Computed values

## Mo4IrRhCu2 (P4/mmm)
LDA results
N(E) within ~0.2 eV of E_F: 1.120 states/eV per atom

## NbV2Se4Te2 (P3m1)
rev-vdW-DF2 results
N(E) within ~0.2 eV of E_F: 0.772 states/eV per atom
spin polarisation of the electronic states near the Fermi level: -22.37 %
highest spin moment of any atom: 0.898 μB

## Cu3Au-type Pt3Sn
WC results
N(E) within ~0.2 eV of E_F: 0.309 states/eV per atom
mean magnitude of the group velocity on the Fermi surface: 3.033 10⁵ m/s

## TiPt2SSe5 (P3m1), (0001) biaxial strain, ε = +2%
r2SCAN+D3(BJ) results
N(E) within ~0.2 eV of E_F: 0.181 states/eV per atom
E(ε) − E(0): 8.426 meV/atom
mean in-plane stress (negative in compression): 3.186 GPa